{"formula": "YHBrI", "sg": "P-3m1, No. 164", "case": "two-dimensional (2D) nanosheet, 2 monolayers", "xc": "HSE06+D3", "computed band gap [eV]": 4.22}
{"formula": "CdZn5SeTe5", "sg": "P3m1", "case": "I substituting for Se, 1 in 4", "xc": "DFT (LDA)", "remark": "doubtful", "net spin moment of the cell [μB]": 0.000, "largest spin moment on one atom [μB]": 0.000}
{"formula": "ZnO", "sg": "Pm-3n", "case": "neutral O vacancy, 24-atom cell", "xc": "DFT-r2SCAN", "mean outward shift of the defect site's first shell of neighbours [Å]": -0.189, "largest shift of a host atom [Å]": 0.196}
{"formula": "Sc₄RuCu₂Ga(10-10) surface", "sg": "R-3m, No. 166", "case": "3.9 Å thick film", "xc": "DFT-HSE06", "computed band gap [eV]": 0.00}